Computed values

r²SCAN run on tetragonal LaCu4 (space group I-4m2, tetragonal) finished: E_f = -0.14 eV/atom
r²SCAN run on orthorhombic CrNiIr2 (space group Pmmm, orthorhombic) finished: abs. cross section per particle volume (small sphere in water, 400–700 nm) = 9.0 μm²/μm³, abs. cross section per particle volume (small sphere in water, 700–1350 nm) = 2.6 μm²/μm³